DFT results

According to r2SCAN, apatite-type V₃Pb₅O₁₂Cl has an energy offset between the first and second valence bands of 0.00 eV.

According to r2SCAN+rVV10, ErSm₂K₃S₆ (C2/m) has an energy offset between the first and second valence bands of 0.00 eV.

According to r2SCAN, Na5Al3F14 (P4/mnc) has an energy offset between the first and second valence bands of 0.00 eV.

According to r2SCAN, Nb₂RaO₆ (P2₁/c) has an energy offset between the first and second valence bands of 0.00 eV.